r2SCAN+U predicts that double perovskite Ca₂FeSbO₆ has a transport spin polarization for the optimal current direction of 0.0 %, a largest altermagnetic band splitting of 0.00 eV, an average altermagnetic spin splitting of 0.000 eV and an E(lowest non-altermagnetic order) − E(lowest altermagnetic order) of -0.4 meV per magnetic atom. r²SCAN gives orthorhombic LaCrS₃ in Pnma a transport spin polarization for the optimal current direction of 0.0 %, a largest altermagnetic band splitting of 0.00 eV, an average altermagnetic spin splitting of 0.000 eV and an E(lowest non-altermagnetic order) − E(lowest altermagnetic order) of 0.0 meV per magnetic atom. r2SCAN+rVV10 predicts that orthorhombic MnNb₂S₄ in Pnnm has a transport spin polarization for the optimal current direction of 0.0 %, a largest altermagnetic band splitting of 0.00 eV, an average altermagnetic spin splitting of 0.000 eV and an E(lowest non-altermagnetic order) − E(lowest altermagnetic order) of -54.4 meV per magnetic atom. r2SCAN+U gives rhombohedral Ba₂NiTeO₆ in R3̄m a transport spin polarization for the optimal current direction of 0.0 %, a largest altermagnetic band splitting of 0.00 eV and an average altermagnetic spin splitting of 0.000 eV. r²SCAN predicts that CaCu2F7 in C2/c has a transport spin polarization for the optimal current direction of 99 %, a largest altermagnetic band splitting of 0.51 eV, an average altermagnetic spin splitting of 0.164 eV and an E(lowest non-altermagnetic order) − E(lowest altermagnetic order) of 0.0 meV per magnetic atom. r²SCAN gives tetragonal LiCr₂H₆ in P4₂/mnm a transport spin polarization for the optimal current direction of 0.0 %, a largest altermagnetic band splitting of 0.00 eV, an average altermagnetic spin splitting of 0.000 eV and an E(lowest non-altermagnetic order) − E(lowest altermagnetic order) of -16.6 meV per magnetic atom. r²SCAN predicts that tetragonal NaCu₂F₆ in P4₁ has a transport spin polarization for the optimal current direction of 0.0 %, a largest altermagnetic band splitting of 0.00 eV, an average altermagnetic spin splitting of 0.000 eV and an E(lowest non-altermagnetic order) − E(lowest altermagnetic order) of -2.5 meV per magnetic atom. r2SCAN+U gives GdCrTeO6 in P-31c a transport spin polarization for the optimal current direction of 0.0 %, a largest altermagnetic band splitting of 0.00 eV, an average altermagnetic spin splitting of 0.000 eV and an E(lowest non-altermagnetic order) − E(lowest altermagnetic order) of -2.8 meV per magnetic atom. r²SCAN gives trigonal Mn₂TlSbTe in P3m1 a transport spin polarization for the optimal current direction of 0.0 %, a largest altermagnetic band splitting of 0.00 eV and an average altermagnetic spin splitting of 0.000 eV. r²SCAN gives monoclinic AgCrP₂S₆ in P2/c a transport spin polarization for the optimal current direction of 0.0 %, a largest altermagnetic band splitting of 0.00 eV and an average altermagnetic spin splitting of 0.000 eV. r2SCAN+rVV10 gives NbMoI8 in Ccc2 a transport spin polarization for the optimal current direction of 0.0 %, a largest altermagnetic band splitting of 0.00 eV, an average altermagnetic spin splitting of 0.000 eV and an E(lowest non-altermagnetic order) − E(lowest altermagnetic order) of -22.3 meV per magnetic atom. r2SCAN+U predicts that KCrCl3 in Pnma has a transport spin polarization for the optimal current direction of 0.0 %, a largest altermagnetic band splitting of 0.00 eV, an average altermagnetic spin splitting of 0.000 eV and an E(lowest non-altermagnetic order) − E(lowest altermagnetic order) of -5.3 meV per magnetic atom. r2SCAN+U gives orthorhombic LiNi₂AlO₄ in Cmmm a transport spin polarization for the optimal current direction of 0.0 %, a largest altermagnetic band splitting of 0.00 eV, an average altermagnetic spin splitting of 0.000 eV and an E(lowest non-altermagnetic order) − E(lowest altermagnetic order) of -0.9 meV per magnetic atom. r²SCAN predicts that monoclinic Sc₄OsCl₄ in C2/c has a transport spin polarization for the optimal current direction of 0.0 %, a largest altermagnetic band splitting of 0.00 eV and an average altermagnetic spin splitting of 0.000 eV. r2SCAN+U predicts that tetragonal BaCrF₄ in I4/mcm has a transport spin polarization for the optimal current direction of 0.0 %, a largest altermagnetic band splitting of 0.00 eV, an average altermagnetic spin splitting of 0.000 eV and an E(lowest non-altermagnetic order) − E(lowest altermagnetic order) of -0.4 meV per magnetic atom. r2SCAN+U+rVV10 gives monoclinic LiVBr₄ in P2₁/c a transport spin polarization for the optimal current direction of 0.0 %, a largest altermagnetic band splitting of 0.00 eV, an average altermagnetic spin splitting of 0.000 eV and an E(lowest non-altermagnetic order) − E(lowest altermagnetic order) of -12.2 meV per magnetic atom. r2SCAN+U gives Cr3O5 in C2/c a transport spin polarization for the optimal current direction of 0.0 %, a largest altermagnetic band splitting of 0.00 eV, an average altermagnetic spin splitting of 0.000 eV and an E(lowest non-altermagnetic order) − E(lowest altermagnetic order) of -57.6 meV per magnetic atom. r2SCAN+U predicts that Y2MnFeO6 in P21/c has a transport spin polarization for the optimal current direction of 0.0 %, a largest altermagnetic band splitting of 0.00 eV, an average altermagnetic spin splitting of 0.000 eV and an E(lowest non-altermagnetic order) − E(lowest altermagnetic order) of -16.2 meV per magnetic atom. r2SCAN+U predicts that monoclinic Mn₃Fe₂O₂F₈ in P2₁ has a transport spin polarization for the optimal current direction of 0.0 %, a largest altermagnetic band splitting of 0.00 eV, an average altermagnetic spin splitting of 0.000 eV and an E(lowest non-altermagnetic order) − E(lowest altermagnetic order) of -4.3 meV per magnetic atom. r²SCAN gives monoclinic CsCr₅S₈ in C2/m a transport spin polarization for the optimal current direction of 0.0 %, a largest altermagnetic band splitting of 0.00 eV and an average altermagnetic spin splitting of 0.000 eV. r2SCAN+rVV10 gives orthorhombic RuOCl₂ in Immm a transport spin polarization for the optimal current direction of 0.0 %, a largest altermagnetic band splitting of 0.00 eV and an average altermagnetic spin splitting of 0.000 eV. r2SCAN+rVV10 predicts that orthorhombic CsCr₂OS₂ in Pmma has a transport spin polarization for the optimal current direction of 28 %, a largest altermagnetic band splitting of 0.28 eV, an average altermagnetic spin splitting of 0.052 eV and an E(lowest non-altermagnetic order) − E(lowest altermagnetic order) of 1.8 meV per magnetic atom. r²SCAN predicts that orthorhombic RbCoO₂ in Cmce has a transport spin polarization for the optimal current direction of 0.0 %, a largest altermagnetic band splitting of 0.00 eV, an average altermagnetic spin splitting of 0.000 eV and an E(lowest non-altermagnetic order) − E(lowest altermagnetic order) of -0.2 meV per magnetic atom. r2SCAN+rVV10 gives orthorhombic VP₂S₆ in Fdd2 a transport spin polarization for the optimal current direction of 0.0 %, a largest altermagnetic band splitting of 0.00 eV, an average altermagnetic spin splitting of 0.000 eV and an E(lowest non-altermagnetic order) − E(lowest altermagnetic order) of -16.8 meV per magnetic atom. r2SCAN+U predicts that monoclinic CoSbO₄ in P2/c has a transport spin polarization for the optimal current direction of 0.0 %, a largest altermagnetic band splitting of 0.00 eV and an average altermagnetic spin splitting of 0.000 eV. r2SCAN+U predicts that monoclinic FeF₄ in P2₁/c has a transport spin polarization for the optimal current direction of 0.0 %, a largest altermagnetic band splitting of 0.00 eV, an average altermagnetic spin splitting of 0.000 eV and an E(lowest non-altermagnetic order) − E(lowest altermagnetic order) of -0.6 meV per magnetic atom. r²SCAN predicts that orthorhombic GdCoGa in Pnma has a transport spin polarization for the optimal current direction of 0.0 %, a largest altermagnetic band splitting of 0.00 eV, an average altermagnetic spin splitting of 0.000 eV and an E(lowest non-altermagnetic order) − E(lowest altermagnetic order) of -31.1 meV per magnetic atom. r²SCAN predicts that NaCuMoO4(OH) in Pnma has a transport spin polarization for the optimal current direction of 0.0 %, a largest altermagnetic band splitting of 0.00 eV, an average altermagnetic spin splitting of 0.000 eV and an E(lowest non-altermagnetic order) − E(lowest altermagnetic order) of -3.9 meV per magnetic atom. r2SCAN+U predicts that cubic MnF₂ in Fd3̄m has a transport spin polarization for the optimal current direction of 0.0 %, a largest altermagnetic band splitting of 0.00 eV and an average altermagnetic spin splitting of 0.000 eV. r2SCAN+U predicts that BaLa3Cr3TiO12 in Pmmm has a transport spin polarization for the optimal current direction of 0.0 %, a largest altermagnetic band splitting of 0.00 eV and an average altermagnetic spin splitting of 0.000 eV. r²SCAN predicts that monoclinic Na₂Cu₂F₇ in C2/c has a transport spin polarization for the optimal current direction of 99 %, a largest altermagnetic band splitting of 0.48 eV, an average altermagnetic spin splitting of 0.162 eV and an E(lowest non-altermagnetic order) − E(lowest altermagnetic order) of 4.0 meV per magnetic atom. r2SCAN+U predicts that monoclinic Mn₂TeO₆ in P2₁/c has a transport spin polarization for the optimal current direction of 0.0 %, a largest altermagnetic band splitting of 0.00 eV, an average altermagnetic spin splitting of 0.000 eV and an E(lowest non-altermagnetic order) − E(lowest altermagnetic order) of -13.7 meV per magnetic atom.